* FeCoAlGe [F-43m], compare: mixture: BEEF-vdW E_f (BEEF-vdW) -0.229 eV per atom, BEEF-vdW ensemble standard deviation of the formation energy 0.097 eV per atom, ensemble uncertainty of the reaction energy for formation from the competing phases 69 meV/atom, share of ensemble functionals that energetically favor it over the mixture of competing phases 11 %
* Na4Pt7Ga6 [Im-3m], compare: mixture: BEEF-vdW E_f (BEEF-vdW) -0.513 eV per atom, BEEF-vdW ensemble standard deviation of the formation energy 0.099 eV per atom, ensemble uncertainty of the reaction energy for formation from the competing phases 52 meV/atom, share of ensemble functionals that energetically favor it over the mixture of competing phases 25 %
* LiMg5Nb5O17(SO4) [Cc], compare: mixture: BEEF-vdW E_f (BEEF-vdW) -2.545 eV per atom, BEEF-vdW ensemble standard deviation of the formation energy 0.240 eV per atom, ensemble uncertainty of the reaction energy for formation from the competing phases 39 meV/atom, share of ensemble functionals that energetically favor it over the mixture of competing phases 9 %
* Tb4Ga13 [Im-3m], compare: mixture: BEEF-vdW E_f (BEEF-vdW) -0.462 eV per atom, BEEF-vdW ensemble standard deviation of the formation energy 0.093 eV per atom, ensemble uncertainty of the reaction energy for formation from the competing phases 10 meV/atom, share of ensemble functionals that energetically favor it over the mixture of competing phases 0.00 %
* Mg3Ga10As12 [P3m1], compare: mixture: BEEF-vdW E_f (BEEF-vdW) -0.373 eV per atom, BEEF-vdW ensemble standard deviation of the formation energy 0.080 eV per atom, ensemble uncertainty of the reaction energy for formation from the competing phases 6 meV/atom, share of ensemble functionals that energetically favor it over the mixture of competing phases 0.00 %
* Ca3Ga [Pnma], compare: mixture: BEEF-vdW E_f (BEEF-vdW) -0.256 eV per atom, BEEF-vdW ensemble standard deviation of the formation energy 0.069 eV per atom, ensemble uncertainty of the reaction energy for formation from the competing phases 15 meV/atom, share of ensemble functionals that energetically favor it over the mixture of competing phases 9 %
* NiGe2 [Cmce], compare: mixture: BEEF-vdW E_f (BEEF-vdW) -0.109 eV per atom, BEEF-vdW ensemble standard deviation of the formation energy 0.137 eV per atom, ensemble uncertainty of the reaction energy for formation from the competing phases 70 meV/atom, share of ensemble functionals that energetically favor it over the mixture of competing phases 20 %
* Na2Si3O7 [C2/c], compare: mixture: BEEF-vdW E_f (BEEF-vdW) -2.495 eV per atom, BEEF-vdW ensemble standard deviation of the formation energy 0.230 eV per atom, ensemble uncertainty of the reaction energy for formation from the competing phases 39 meV/atom, share of ensemble functionals that energetically favor it over the mixture of competing phases 0.00 %
* Zr2NbGe2 [P4/mbm], compare: mixture: BEEF-vdW E_f (BEEF-vdW) -0.728 eV per atom, BEEF-vdW ensemble standard deviation of the formation energy 0.126 eV per atom, ensemble uncertainty of the reaction energy for formation from the competing phases 23 meV/atom, share of ensemble functionals that energetically favor it over the mixture of competing phases 26 %
* ZrTaGa4 [C2/m], compare: mixture: BEEF-vdW E_f (BEEF-vdW) -0.321 eV per atom, BEEF-vdW ensemble standard deviation of the formation energy 0.120 eV per atom, ensemble uncertainty of the reaction energy for formation from the competing phases 7 meV/atom, share of ensemble functionals that energetically favor it over the mixture of competing phases 0.00 %
* V2Re [I4/mmm], compare: mixture: BEEF-vdW E_f (BEEF-vdW) -0.326 eV per atom, BEEF-vdW ensemble standard deviation of the formation energy 0.016 eV per atom, ensemble uncertainty of the reaction energy for formation from the competing phases 1 meV/atom, share of ensemble functionals that energetically favor it over the mixture of competing phases 100 %
* RbLa4InTe4 [P2/m], compare: mixture: BEEF-vdW E_f (BEEF-vdW) -1.284 eV per atom, BEEF-vdW ensemble standard deviation of the formation energy 0.116 eV per atom, ensemble uncertainty of the reaction energy for formation from the competing phases 12 meV/atom, share of ensemble functionals that energetically favor it over the mixture of competing phases 0.00 %
* Ta2WC2 [Pnma], compare: mixture: BEEF-vdW E_f (BEEF-vdW) -0.418 eV per atom, BEEF-vdW ensemble standard deviation of the formation energy 0.157 eV per atom, ensemble uncertainty of the reaction energy for formation from the competing phases 21 meV/atom, share of ensemble functionals that energetically favor it over the mixture of competing phases 3 %
* Li4Mg2Mn2Sc3AlO12 [C2], compare: mixture: BEEF-vdW E_f (BEEF-vdW) -2.642 eV per atom, BEEF-vdW ensemble standard deviation of the formation energy 0.315 eV per atom, ensemble uncertainty of the reaction energy for formation from the competing phases 4 meV/atom, share of ensemble functionals that energetically favor it over the mixture of competing phases 0.00 %
* Zr4As3 [I-43d], compare: mixture: BEEF-vdW E_f (BEEF-vdW) -0.999 eV per atom, BEEF-vdW ensemble standard deviation of the formation energy 0.159 eV per atom, ensemble uncertainty of the reaction energy for formation from the competing phases 25 meV/atom, share of ensemble functionals that energetically favor it over the mixture of competing phases 5 %
* CsY2Au6 [P6/mmm], compare: mixture: BEEF-vdW E_f (BEEF-vdW) -0.634 eV per atom, BEEF-vdW ensemble standard deviation of the formation energy 0.127 eV per atom, ensemble uncertainty of the reaction energy for formation from the competing phases 25 meV/atom, share of ensemble functionals that energetically favor it over the mixture of competing phases 0.00 %
* Zr2NiSi4SbTe [Cmmm], compare: mixture: BEEF-vdW E_f (BEEF-vdW) -0.533 eV per atom, BEEF-vdW ensemble standard deviation of the formation energy 0.159 eV per atom, ensemble uncertainty of the reaction energy for formation from the competing phases 44 meV/atom, share of ensemble functionals that energetically favor it over the mixture of competing phases 18 %
* YScAl [I4/mmm], compare: mixture: BEEF-vdW E_f (BEEF-vdW) -0.288 eV per atom, BEEF-vdW ensemble standard deviation of the formation energy 0.074 eV per atom, ensemble uncertainty of the reaction energy for formation from the competing phases 38 meV/atom, share of ensemble functionals that energetically favor it over the mixture of competing phases 10 %
* Bi2S [P-3m1], compare: mixture: BEEF-vdW (remark: relaxed again to a c axis 7% longer than its try's) E_f (BEEF-vdW) -0.173 eV per atom, BEEF-vdW ensemble standard deviation of the formation energy 0.059 eV per atom, ensemble uncertainty of the reaction energy for formation from the competing phases 19 meV/atom, share of ensemble functionals that energetically favor it over the mixture of competing phases 2 %
* Mn3Ni9Cd8In [Pm], compare: mixture: BEEF-vdW E_f (BEEF-vdW) 0.022 eV per atom, BEEF-vdW ensemble standard deviation of the formation energy 0.061 eV per atom, ensemble uncertainty of the reaction energy for formation from the competing phases 19 meV/atom, share of ensemble functionals that energetically favor it over the mixture of competing phases 0.00 %
* rock-salt ScAs [Fm-3m], compare: elements: BEEF-vdW E_f (BEEF-vdW) -1.346 eV per atom, BEEF-vdW ensemble standard deviation of the formation energy 0.193 eV per atom [experiment: formation enthalpy -268 kJ/mol (298 K)]
* ordered YTe0.5Se0.5 [R-3m], compare: structure: BEEF-vdW E_f (BEEF-vdW) -1.522 eV per atom, BEEF-vdW ensemble standard deviation of the formation energy 0.175 eV per atom, ensemble standard deviation of the energy relative to the lower-energy structure reported in its trial 10 meV/atom, ensemble probability of being more stable than the lower-energy structure reported in its trial 0.00 %
* Na3O(OH) [Pnma], compare: mixture: BEEF-vdW E_f (BEEF-vdW) -1.275 eV per atom, BEEF-vdW ensemble standard deviation of the formation energy 0.193 eV per atom, ensemble uncertainty of the reaction energy for formation from the competing phases 11 meV/atom, share of ensemble functionals that energetically favor it over the mixture of competing phases 1 %
* CaY2Ir2GeSi2 [Cmcm], compare: mixture: BEEF-vdW E_f (BEEF-vdW) -0.909 eV per atom, BEEF-vdW ensemble standard deviation of the formation energy 0.088 eV per atom, ensemble uncertainty of the reaction energy for formation from the competing phases 24 meV/atom, share of ensemble functionals that energetically favor it over the mixture of competing phases 5 %